Computed values

Formula, Space group, Case, experiment, Theory, Remark, Result
Au on Se's site in free-standing monolayer 2H-MoSe2, -, -, -, r2SCAN+rVV10, such values missed their lab check, ε(+/0) − Ev 0.54 eV; Ec − ε(+/0) 1.03 eV; ε(+1/0) vs. vacuum -5.04 eV; ε(0/-) − Ev 1.36 eV; Ec − ε(0/-) 0.21 eV; ε(0/-1) vs. vacuum -4.22 eV
wurtzite zinc monoxide, "P63mc, no. 186", arsenic-on-zinc substitution (As_Zn), -, G₀W₀@r2SCAN + r2SCAN relaxation energies, an unsure finite-size correction; the host's gap may be too narrow; not converged with the cell's size; not checked against measurements, ε(3+/+) − Ev 1.93 eV
hafnon (hafnium(IV) silicate), -, indium-on-silicon substitution (In_Si), -, DD-RSH-CAM, this method missed its lab check, ε(-/3-) − Ev 7.39 eV; Ec − ε(-/3-) 1.48 eV
a vacancy of Pt beside a vacancy of Se in free-standing monolayer 1T-PtSe2, -, -, -, HSE06, an unsure charge correction; such values missed their lab check, ε(2+/+) − Ev -0.41 eV; Ec − ε(2+/+) 2.39 eV; ε(+2/+1) vs. vacuum -6.54 eV; ε(-/2-) − Ev 2.26 eV; Ec − ε(-/2-) -0.29 eV; ε(-1/-2) vs. vacuum -3.87 eV
IGZO, "R3m, no. 160", tungsten-on-indium substitution (W_In), -, HSE06, "spin-orbit coupling matters here, and is left out; less sure for a partly filled d or f shell; the host's gap may be too narrow", ε(3+/2+) − Ev 1.91 eV; Ec − ε(3+/2+) 1.12 eV; ε(2+/+) − Ev 2.67 eV; Ec − ε(2+/+) 0.37 eV
zinc-blende AlAs, F-43m, Cl on As's site, -, DD-RSH-CAM, -, ε(2+/0) − Ev 1.52 eV; Ec − ε(2+/0) 0.71 eV
"nitrogen incorporated in place of oxygen in an amorphous oxide of In, Ga and Zn in the atomic ratio 1:1:2", -, "at an O site originally bonded to Ga at 1.80 Å, Ga at 1.88 Å, Zn at 1.96 Å", -, HSE06, "a learned potential made the glass; not checked against measurements, and a related check on crystals missed; one site in one model", ε(+/-) − Ev 1.38 eV
diamond cubic Si, Fd-3m, interstitial Mn, "Si (Fd-3m): defect level above the valence band = 0.24 eV (for Mn, double donor, +/++, interstitial, ionization enthalpy), defect level above the valence band = 0.27 eV (for Mn, double donor, interstitial, activation energy)", r2SCAN with HSE06 band edges, a lower state may be missing; less sure for a partly filled d or f shell; a charge may not be stable, ε(2+/+) − Ev 0.28 eV; Ec − ε(2+/+) 0.87 eV
Fe substitutional at the Mo site of freestanding single-layer 2H-MoTe2, -, -, -, rev-vdW-DF2, its spin or shape changed in this method; such values missed their lab check, ε(0/-) − Ev 0.92 eV; Ec − ε(0/-) 0.19 eV; ε(0/-1) vs. vacuum -4.16 eV
monoclinic ZrO2, P21/c, Pd on Zr's site, -, r2SCAN with HSE06 band edges, less sure for a partly filled d or f shell; an unsure finite-size correction; the host's gap may be too narrow, ε(3-/4-) − Ev 4.68 eV; Ec − ε(3-/4-) 0.53 eV
"In interstitial in hydrogenated amorphous silicon carbonitride (a-SiCN:H, 39 at.% H)", -, mean over cells' lowest sites, -, r2SCAN, not checked against measurements; the glass is a bond-switching model; charge or spin leaves the guest in some cells; inside a band, ε(3+/2+) − Ev -0.65 eV; ε(2+/+) − Ev -0.56 eV
β-trisilicon tetranitride, -, "carbon-on-nitrogen substitution (C_N), in its lowest form at each charge", -, r2SCAN, not checked against measurements, "ε(+/0) − Ev 0.30 eV; pressure coefficient of ε(+1/0) − EV 15 meV/GPa; shift per unit pressure of the (+1/0) trap depth measured from the conduction band edge, EC − ET -1 meV/GPa"
beta-gallium sesquioxide, "C2/m, no. 12", "carbon-magnesium pair (C_O–Mg_Ga), in its lowest form at each charge", -, r2SCAN, the pair may not be bound; its two charges lie on unlike sites or axes; not checked against measurements, "ε(0/-) − Ev 2.49 eV; pressure coefficient of ε(0/-1) − EV 20 meV/GPa; shift per unit pressure of the (0/-1) trap depth measured from the conduction band edge, EC − ET 25 meV/GPa"
monoclinic hafnium(IV) oxide, "P21/c, no. 14", "osmium-on-hafnium substitution (Os_Hf), net spin 1 μB at charge +3 and 2 μB at charge +2", -, DD-r2SCAN, the host itself traps this carrier about as well, ε(3+/2+) − Ev 0.69 eV; Ec − ε(3+/2+) 5.89 eV
2H-WSe2, P63/mmc, interstitial Cr, -, HSE06, a lower state may be missing; less sure for a partly filled d or f shell; a charge may not be stable; this method missed its lab check, ε(2+/+) − Ev 0.08 eV; Ec − ε(2+/+) 1.44 eV
wurtzite aluminium nitride, -, interstitial carbon atom (C_i), -, DD-RSH-CAM, a lower state may be missing; this method missed its lab check, ε(0/-) − Ev 4.44 eV; Ec − ε(0/-) 1.95 eV; ε(-/2-) − Ev 4.94 eV; Ec − ε(-/2-) 1.46 eV